Simulation summary

Q: What does r²SCAN+U give for FeRhO3 (R-3)?
A: The magnetic moment is 0.00 μB/atom.

Q: What does r²SCAN+U give for CuCoScF7 (P21/c) (remark: the magnetic order is undecided)?
A: The magnetic moment is 0.20 μB/atom.

Task: estimate the r²SCAN+rVV10 result for Fe2HfSe4 (P2/m).
Answer: formation energy -0.79 eV/atom

Q: What does r2SCAN meta-GGA give for LaPdSb (F-43m)?
A: The shear modulus is 35 GPa and the Young's modulus is 92 GPa.

Task: estimate the r2SCAN meta-GGA result for Nb2InSn (Pmm2).
Answer: volume 20.5 Å³/atom

Q: What does r²SCAN+rVV10 give for TeSeO (P-1)?
A: The volume is 23.1 Å³/atom.

Task: estimate the r²SCAN+rVV10 result for MoAu5P4 (P-1) (no spin).
Answer: volume 17.9 Å³/atom

Task: estimate the r2SCAN meta-GGA result for Ga2RuO6 (Pna21).
Answer: density 5.49 g/cm³, energy above competing phases 71 meV/atom and cohesive energy 4.72 eV/atom

Task: estimate the r2SCAN meta-GGA result for V4ZnSi3 (I4/mmm).
Answer: density 5.71 g/cm³, energy above competing phases 246 meV/atom, cohesive energy 4.54 eV/atom and states at Fermi level 0.61 per eV per atom

Q: What does r²SCAN+rVV10 give for LaBiO2 (P63/mmc) (no spin)?
A: The volume is 20.9 Å³/atom.

Task: estimate the DFT (PBEsol) result for ScZr8Co9Ni3Sn9 (P31m).
Answer: volume 17.0 Å³/atom

Task: estimate the r2SCAN meta-GGA result for SrLaAlTcO6 (P2/m).
Answer: largest atomic moment 1.47 μB, magnetisation 0.00 T and lead of parallel spins over the best other order -210 meV per magnetic atom

Task: estimate the r2SCAN meta-GGA result for Co3In7 (Im-3m).
Answer: formation energy 0.04 eV/atom

Task: estimate the r²SCAN+U result for Ni2In2O5 (P2/c).
Answer: formation energy -1.56 eV/atom

Q: What does r2SCAN meta-GGA give for AcMnN2 (C2)?
A: The magnetic moment is 0.00 μB/atom.

Q: What does HSE06 hybrid DFT give for OsTe2Cl12 (P-1)?
A: The theoretical least direct gap is 1.38 eV.